Simulation summary

orthorhombic Ti3VRh2 (space group Cmmm) by r2SCAN meta-GGA (remark: metallic, and in good metals electrons carry most of the heat) -> Pugh's ductility index (B/G) 2.37, longitudinal sound velocity v_L 6.12 km s⁻¹, S-wave velocity V_S 3.18 km s⁻¹, Debye velocity 3.56 km s⁻¹, T_D 433 K, κ_L,min 1.2 W/(m K)
monoclinic BaMg3Ga (space group P21/m) by r2SCAN meta-GGA (remark: metallic, and in good metals electrons carry most of the heat) -> Pugh's ductility index (B/G) 1.51, longitudinal sound velocity v_L 3.98 km s⁻¹, S-wave velocity V_S 2.36 km s⁻¹, Debye velocity 2.62 km s⁻¹, T_D 257 K, κ_L,min 0.53 W/(m K)
cubic Ba2YCrO6 (space group Fm-3m) by r2SCAN+U -> Pugh's ductility index (B/G) 3.49, longitudinal sound velocity v_L 5.82 km s⁻¹, S-wave velocity V_S 2.65 km s⁻¹, Debye velocity 2.99 km s⁻¹, T_D 370 K, κ_L,min 1.1 W/(m K)
Fe7Ni (space group I4/mmm) by r2SCAN meta-GGA (remark: metallic, and in good metals electrons carry most of the heat) -> Pugh's ductility index (B/G) 2.16, longitudinal sound velocity v_L 6.17 km s⁻¹, S-wave velocity V_S 3.30 km s⁻¹, Debye velocity 3.69 km s⁻¹, T_D 485 K, κ_L,min 1.4 W/(m K)
tetragonal Rh2IrPt9 (space group P4/mmm) by r2SCAN meta-GGA (remark: metallic, and in good metals electrons carry most of the heat) -> Pugh's ductility index (B/G) 3.08, longitudinal sound velocity v_L 4.36 km s⁻¹, S-wave velocity V_S 2.07 km s⁻¹, Debye velocity 2.33 km s⁻¹, T_D 282 K, κ_L,min 0.78 W/(m K)
tetragonal MgGaAlS4 (space group I-4) by r2SCAN meta-GGA -> Pugh's ductility index (B/G) 1.84, longitudinal sound velocity v_L 5.37 km s⁻¹, S-wave velocity V_S 3.01 km s⁻¹, Debye velocity 3.35 km s⁻¹, T_D 355 K, κ_L,min 0.80 W/(m K)
orthorhombic potassium iron(II) fluoride (KFeF3) (space group Cmmm) by r2SCAN+U -> Pugh's ductility index (B/G) 3.03, longitudinal sound velocity v_L 5.56 km s⁻¹, S-wave velocity V_S 2.66 km s⁻¹, Debye velocity 2.99 km s⁻¹, T_D 370 K, κ_L,min 1.0 W/(m K)
zircon-type gadolinium vanadate by r2SCAN meta-GGA -> Pugh's ductility index (B/G) 2.76, longitudinal sound velocity v_L 6.03 km s⁻¹, S-wave velocity V_S 2.98 km s⁻¹, Debye velocity 3.34 km s⁻¹, T_D 415 K, κ_L,min 1.2 W/(m K)
monoclinic Ca2NiP2 (space group C2/m) by r2SCAN meta-GGA (remark: metallic, and in good metals electrons carry most of the heat) -> Pugh's ductility index (B/G) 1.63, longitudinal sound velocity v_L 6.34 km s⁻¹, S-wave velocity V_S 3.68 km s⁻¹, Debye velocity 4.09 km s⁻¹, T_D 451 K, κ_L,min 1.0 W/(m K)
cubic CrMn (space group Pm-3m) by r2SCAN meta-GGA (remark: metallic, and in good metals electrons carry most of the heat) -> Pugh's ductility index (B/G) 1.38, longitudinal sound velocity v_L 5.12 km s⁻¹, S-wave velocity V_S 3.11 km s⁻¹, Debye velocity 3.43 km s⁻¹, T_D 423 K, κ_L,min 1.1 W/(m K)
BiPO4 (space group P21/m) by r2SCAN meta-GGA -> Pugh's ductility index (B/G) 1.68, longitudinal sound velocity v_L 4.22 km s⁻¹, S-wave velocity V_S 2.43 km s⁻¹, Debye velocity 2.70 km s⁻¹, T_D 337 K, κ_L,min 0.89 W/(m K)
tetragonal TcAlGe (space group I4mm) by r2SCAN meta-GGA -> Pugh's ductility index (B/G) 1.26, longitudinal sound velocity v_L 7.09 km s⁻¹, S-wave velocity V_S 4.40 km s⁻¹, Debye velocity 4.85 km s⁻¹, T_D 597 K, κ_L,min 1.5 W/(m K)